Calculated properties

crystal & space group & system & method & remark & result \\
\hline
an isolated pair of neutral Li and B atoms & - & lowest electronic state found, relative to the separate atoms & scalar-relativistic CCSD(T) & not checked against measurements & pair interaction energy at an interatomic distance of 0.6 Å 35.78 eV; pair interaction energy at an interatomic distance of 0.7 Å 23.23 eV; pair interaction energy at an interatomic distance of 0.8 Å 16.07 eV; pair interaction energy at an interatomic distance of 0.9 Å 11.50 eV; pair interaction energy at an interatomic distance of 1 Å 8.217 eV; pair interaction energy at an interatomic distance of 1.1 Å 5.694 eV \\
amorphous phase of In-Ga-Zn-O with 3:1:2 cation stoichiometry & - & O atom (bonded to 3 In and 1 Zn at 1.98 to 2.23 Å), defect-free, quenched sample 2 & LAK on r2SCAN geometries & such values missed their lab check; a learned potential made the glass & C_Q(¹⁷O) 1.19 MHz \\
4H-SiC & - & tungsten at the silicon position (W(Si)), on the quasi-cubic site of Si, net spin 0 μB at charge +2 and 1 μB at charge +1 & DD-r2SCAN & - & offset ΔQ of the potential energy curve minima for charge states +2 and +1 0.67 amu^½ Å; maximum displacement of any atom between the q = +2 and q = +1 geometries 0.05 Å \\
D022 NbAl₃ & I4/mmm & averaged over orientations, single crystal with fully diffuse surfaces, D022 structure & r2SCAN + a Boltzmann size-effect model & not checked against measurements; its bulk resistivity comes from a calculation that missed its lab check & electrical resistivity as a 5 nm thin film at 295 K 98.4 micro-ohm cm; electrical resistivity as a 10 nm thin film at 295 K 65.2 micro-ohm cm; electrical resistivity as a 20 nm thin film at 295 K 46.0 micro-ohm cm; electrical resistivity as a 50 nm thin film at 295 K 32.7 micro-ohm cm \\
chlorine-passivated silicon (001) surface with 2×1 periodicity & - & reaction P(SiH3)3(g) + Cl* → P(SiH3)2* + SiH3Cl(g) (exchange with a surface group; the two bonds swap partners) at a surface Ge atom next to Ge, 2.36 nm² cell & ωB97M-V//r2SCAN+rVV10 with a CCSD(T) cluster correction & not checked against measurements & precursor-state adsorption energy before reaction (negative = bound) -0.39 eV; reaction energy from separated reactants to separated products -0.51 eV; ΔE_rxn from the separated reactants to the adsorbed products, prior to desorption -0.35 eV \\
gaseous IrOCl3⁻ & - & doublet, anion of: trichlorooxoiridium & ωB97X-D3(BJ) & a ground state's spin is unsure & ZPVE 0.169 eV; lowest normal-mode frequency (harmonic) 72 cm^-1; highest harmonic vibrational frequency 983 cm^-1 \\
loss of one F atom from adsorbed SiFI to the surface, forming SiI* and F*, on Si-terminated WSi₂(112) in the tetragonal phase & - & - & rev-vdW-DF2 & - & fluorine-silicon distance in the activated complex (bond being broken) 1.86 Å; imaginary frequency of the transition state (magnitude, rigid slab) 173 cm^-1; Q_ads^TS (Bader, net) -0.44 e; E_ZPE(TS) − E_ZPE(IS) -0.03 eV \\
aqueous cleavage of the Sn-O bond of Sn(OH)3-OGa(OH)2(H2O) (a cluster model of an oxide of In, Ga, Zn or Sn, such as IGZO or ITO) by oxalic acid & - & 3 further explicit waters, etchant at 1 mol/L, a path on which the metal first binds the new group & ωB97M-V/SMD//B3LYP-D4 & this method missed its lab check; includes the metal's uptake of water; the metal may hold too few waters; forms with a further bridge, which can be much lower, were left out & electronic energy ΔE of the prereaction complex referenced to the free reactants -112.4 kJ mol⁻¹; electronic energy of the Sn–O bond-forming first transition state with respect to the separated reactants -113.7 kJ mol⁻¹; electronic energy of the 1st intermediate (target bond intact, non-water ligand added to the metal) minus the sum of the electronic energies of the isolated reactants -166.9 kJ mol⁻¹; electronic energy at the second saddle point (forming Sn···O bond) with the separated reactants taken as zero -105.9 kJ mol⁻¹; electronic energy of the second intermediate (bond intact, new non-water ligand on the metal) relative to separated reactants -195.6 kJ mol⁻¹; E_elec(TS3, Sn–O cleavage) − ΣE_elec(isolated reactants) -141.8 kJ mol⁻¹ \\